An O atom (bonded to 2 In, 1 Ga and 1 Zn; 3.94 Å from the defect) at an O vacancy (charge +2; the missing O was bonded to 1 In and 2 Ga; nearest metals In at 2.0 Å, Ga at 2.6 Å, Ga at 2.7 Å, Zn at 3.1 Å and Zn at 3.3 Å) in amorphous oxide with a metal composition of In:Ga:Zn = 2:1:1 was studied in r2SCAN (remark: not checked against measurements; a learned potential made the glass; without the cell's charged background, about 0.2 eV higher per unit of positive charge; with the core hole its sign may differ), where its initial-state contribution to the O 1s binding energy shift from the average over O atoms in the defect-free film equals 0.20 eV and its O 1s binding energy shift without final-state effects, relative to the same atom in the absence of the defect equals -0.08 eV.